Simulation summary

SiO2 (P42/mnm), cleavage on the (100) plane, rutile-type structure, cut between atomic planes 0.47 Å apart, with O outermost on both sides | r²SCAN | rigid separation energy (at a rigid opening of 0.15 Å) 0.234 J/m² | rigid separation energy (at a rigid opening of 0.3 Å) 0.765 J/m² | rigid separation energy (at a rigid opening of 0.45 Å) 1.406 J/m² | rigid separation energy (at a rigid opening of 0.6 Å) 2.042 J/m² | rigid separation energy (at a rigid opening of 0.8 Å) 2.778 J/m² | rigid separation energy (at a rigid opening of 1.05 Å) 3.461 J/m²